DFT results

zinc-blende NiN | DFT-PBEsol | density of states within about 0.2 eV of the Fermi energy 0.883 states/eV per atom | Fermi velocity averaged over the Fermi surface 4.940 10⁵ m/s | modulus of rigidity (Hill average) 30.43 GPa | VRH-averaged elastic modulus E 87.57 GPa | C<sub>11</sub> 257.6 GPa | C<sub>12</sub> 228.6 GPa
CaInN [P4/nmm], in the unit cell of SrInN | DFT-PBEsol | density of states within about 0.2 eV of the Fermi energy 0.146 states/eV per atom
TaSb<sub>2</sub> [P4/nmm] | DFT (LDA) | density of states within about 0.2 eV of the Fermi energy 0.577 states/eV per atom
ordered LuTe<sub>0.5</sub>S<sub>0.5</sub> [R-3m] | MS0 | density of states within about 0.2 eV of the Fermi energy 0.324 states/eV per atom | Fermi velocity averaged over the Fermi surface 3.951 10⁵ m/s
MoAl [P63/mmc] | WC | density of states within about 0.2 eV of the Fermi energy 0.664 states/eV per atom | Fermi velocity averaged over the Fermi surface 5.822 10⁵ m/s
SrPtGe<sub>3</sub> [I4mm] | DFT (LDA) | density of states within about 0.2 eV of the Fermi energy 0.318 states/eV per atom
Zr<sub>2</sub>CO [R-3m], under uniaxial strain of +0.5% in the [0001] direction | DFT-HSE06 | density of states within about 0.2 eV of the Fermi energy 0.232 states/eV per atom | Fermi velocity averaged over the Fermi surface 7.401 10⁵ m/s | strain energy per atom 0.259 meV/atom | applied uniaxial stress (σ > 0 for tension) 1.397 GPa
HfBi<sub>2</sub> [P4/nmm] | DFT-r2SCAN | density of states within about 0.2 eV of the Fermi energy 0.376 states/eV per atom
HfPtS<sub>2</sub> [R-3m] | DFT-r2SCAN | density of states within about 0.2 eV of the Fermi energy 0.563 states/eV per atom | Fermi velocity averaged over the Fermi surface 3.246 10⁵ m/s | intraband plasma frequency ω<sub>p</sub> (isotropic average) 3.248 eV | basal-plane Drude plasma energy ħω_p 2.991 eV | unscreened plasma frequency along c 3.708 eV | ρ<sub>0λ</sub> averaged over transport directions 19.12 10⁻¹⁶ Ω m²
La<sub>2</sub>NiSi<sub>3</sub> [Pmm2] | MS-PBEl | density of states within about 0.2 eV of the Fermi energy 0.459 states/eV per atom
CaInAlGe<sub>2</sub> [P3m1] | HISS | density of states within about 0.2 eV of the Fermi energy 0.035 states/eV per atom
TiW<sub>2</sub>C<sub>2</sub> [Immm], in the unit cell of TiNb<sub>2</sub>C<sub>2</sub> | DFT (LDA) | density of states within about 0.2 eV of the Fermi energy 0.458 states/eV per atom
Nb<sub>3</sub>In [P6<sub>3</sub>/mmc] | rSCAN | density of states within about 0.2 eV of the Fermi energy 1.196 states/eV per atom
Rh3PtAl4 [Pmmm] | r²SCAN+D3(BJ)+SOC | density of states within about 0.2 eV of the Fermi energy 0.254 states/eV per atom
Zr2NbCo2 [Immm] | DFT-PBEsol | density of states within about 0.2 eV of the Fermi energy 0.914 states/eV per atom
WTi<sub>2</sub>SiC<sub>4</sub> [P3m1] | DFT-r2SCAN | density of states within about 0.2 eV of the Fermi energy 0.303 states/eV per atom
CaLaYZn [I4/mmm] | BEEF-vdW | density of states within about 0.2 eV of the Fermi energy 1.287 states/eV per atom
Mo<sub>2</sub>RuCu [Fm-3m] | WC | density of states within about 0.2 eV of the Fermi energy 1.358 states/eV per atom | Fermi velocity averaged over the Fermi surface 3.075 10⁵ m/s
NbZn [P2<sub>1</sub>/m] | DFT-PBEsol | density of states within about 0.2 eV of the Fermi energy 0.648 states/eV per atom | modulus of rigidity (Hill average) 55.42 GPa | VRH-averaged elastic modulus E 148.5 GPa | intraband plasma frequency ω<sub>p</sub> (isotropic average) 4.109 eV | ρ<sub>0λ</sub> averaged over transport directions 13.04 10⁻¹⁶ Ω m² | ν<sub>VRH</sub> 0.340
LiCu<sub>2</sub>P<sub>2</sub> [I4/mmm] | DFT-r2SCAN | density of states within about 0.2 eV of the Fermi energy 0.184 states/eV per atom
AuSnSb<sub>2</sub> [Cmmm] | rev-vdW-DF2 | density of states within about 0.2 eV of the Fermi energy 0.498 states/eV per atom | Fermi velocity averaged over the Fermi surface 9.001 10⁵ m/s
Zr2MoMg [P4/mmm] | DFT-PBEsol | density of states within about 0.2 eV of the Fermi energy 0.934 states/eV per atom | Fermi velocity averaged over the Fermi surface 3.293 10⁵ m/s | intraband plasma frequency ω<sub>p</sub> (isotropic average) 4.286 eV | basal-plane Drude plasma energy ħω_p 4.458 eV | unscreened plasma frequency along c 3.921 eV | ρ<sub>0λ</sub> averaged over transport directions 11.53 10⁻¹⁶ Ω m²
Eu<sub>2</sub>CdBi<sub>2</sub> [Cmc2<sub>1</sub>] | TASK | density of states within about 0.2 eV of the Fermi energy 0.356 states/eV per atom | spin polarisation of the electronic states near the Fermi level 99.87 % | largest local spin magnetic moment μ<sub>spin</sub> 6.633 μB
Sc<sub>2</sub>Te [P6<sub>3</sub>/mmc] | r²SCAN+rVV10 | density of states within about 0.2 eV of the Fermi energy 1.828 states/eV per atom